| Formula | Symmetry | Case | Theory | Computed E<sub>g</sub>^dir [eV] |
|---|---|---|---|---|
| TaLa<sub>2</sub>AsO<sub>8</sub> | Cm, no. 8 | -2% biaxial strain in the (001) plane | GGA-PBEsol | 2.962 |